crystal & symmetry & case & functional & remark & magnetization M [Bohr magnetons per atom] \\
\hline
Ni3Co4Ga & P4/mmm & - & WC & - & 0.95 \\
TiVCr2N4 & Pmmm & - & DFT-PBEsol & doubtful: it relaxed to a cell whose proportions differ from the given one's by over 8% & 0.52 \\
YLuFe2In4 & Amm2 & - & DFT-PBEsol & - & 0.45 \\
FePtNi3 & Cmcm & - & SOGGA & - & 1.02 \\
Ru2Rh3Ag3 & Pmm2 & - & DFT-HSE06 & - & 1.00 \\
SnMoO4 & I41md & - & revTPSS & - & 0.33 \\
Mg3HfCo8 & P3m1 & - & DFT-PBEsol & - & 0.72 \\
Mn2Fe5In & I4/mmm & on the lattice of Mn2Fe5Al & DFT-r2SCAN & - & 1.90 \\
ZnCdMnNbO6 & P1 & spins alternating (010) planes & HISS & - & 0.00 \\
Pt2NiZn & Pmmm & spins ferromagnetic & LDA (VWN) & - & 0.22 \\
Na2ScTiS4 & P2/m & - & DFT-r2SCAN & - & 0.12 \\
Co3PtNi2 & I41/amd & +1.2% biaxial strain in the (001) plane & DFT-PBEsol & - & 1.14 \\
χ-WCo3 & - & +2.4% biaxial strain in the (0001) plane, other dimensions held & MS-PBEl & - & 0.36 \\
Cr2Ru3Rh3Hg4 & Pmmm & - & SCAN+rVV10 & doubtful & 0.44 \\
La2Fe2Ag & Cmmm & - & DFT-PBEsol & - & 0.31 \\
Fe2Si & P-3m1 & -1% biaxial strain in the (0001) plane & DFT-r2SCAN & - & 0.68 \\